DFT results

HSE06 hybrid DFT predicts that S on C's site next to interstitial N in 4H-SiC (P63mc) (4H polytype, charge 0, spin 1/2, on the hexagonal site of C, about C1 symmetry, nucleus: Si with 3 C at 1.84 to 1.88 Å, 1 S at 2.14 Å and 1 Si at 2.63 Å, with the most spin) (remark: this charge is never the stable one) has a N↑ − N↓ in the atom's Voronoi cell of 0.251 electrons, a s-projected spin magnetization within the atom's PAW sphere of 0.013 electrons, a l = 1 component of the spin population in the atom's PAW sphere of 0.081 electrons and a d-projected spin magnetization within the atom's PAW sphere of 0.024 electrons.
r²SCAN on HSE06 geometries predicts that a complex of F replacing O and an O vacancy defect in ferroelectric orthorhombic hafnium dioxide (charge 0, spin 1/2, on the O site with 3 Hf at a mean 2.10 Å and the O site with 4 Hf at a mean 2.18 Å, about C1 symmetry, nucleus: Hf with 7 O at 2.03 to 2.26 Å, 5.9 Å from the atom with the most spin) (remark: the electron may be partly the host's own) has a N↑ − N↓ in the atom's Voronoi cell of 0.004 electrons.